Simulation summary

GaCrMo2O8 (space group Cm) was studied in r2SCAN+U, where its bulk modulus K equals 177 GPa. Within r2SCAN+rVV10, Li2VF6 (space group Pnma) is found to have a bulk modulus K of 34 GPa. Within r2SCAN, SmTaON2 (space group P212121) is found to have a bulk modulus K of 215 GPa. Within r2SCAN+rVV10, GeWO4 (space group C2/m) is found to have a bulk modulus K of 284 GPa. Within r2SCAN, MnNi3Si8 (space group Pm-3m) is found to have a bulk modulus K of 158 GPa. (CH4)(S8) (space group P4/n) was studied in r2SCAN+D4, where its bulk modulus K equals 8 GPa. Within r2SCAN, Y2BiO2 (space group P-3m1) is found to have a bulk modulus K of 99 GPa. Ir8Zn4GaSi3 (space group Pm-3m) was studied in r2SCAN, where its bulk modulus K equals 265 GPa. Within r2SCAN, BaHf2TiN4 (space group R-3m) is found to have a bulk modulus K of 194 GPa. Within r2SCAN, Na3CdSbO5 (space group P-1) is found to have a bulk modulus K of 88 GPa. MgZrN2 (space group I41/amd) was studied in PBEsol, where its bulk modulus K equals 197 GPa. Within r2SCAN+rVV10, TlVO3 (space group P21/m) is found to have a bulk modulus K of 35 GPa. Within r2SCAN, fluorite-type CoSi2 (space group Fm-3m) is found to have a bulk modulus K of 198 GPa. Measurements on CoSi2 (Fm-3m) find a bulk modulus of 158 GPa (298 K, 660 Å film on Si(100), from fitted C11 and C12, Brillouin scattering). AgPd7O12 (space group P2/m) was studied in r2SCAN, where its bulk modulus K equals 196 GPa. Within r2SCAN, Ho5Zr3Ir2Al2 (space group F-43m) is found to have a bulk modulus K of 87 GPa. Within r2SCAN, W32Mo2N35 (space group Cmmm) is found to have a bulk modulus K of 362 GPa.